First-principles data

luzonite Ga0.75Al0.25As [#215], lead on the gallium site (Pb_Ga), ordered phase of the alloy | r2SCAN | Pb–As nearest-neighbour bond length for charge -1: 2.79 Å | Pb displacement from the ideal lattice site, charge state -1: 0.46 Å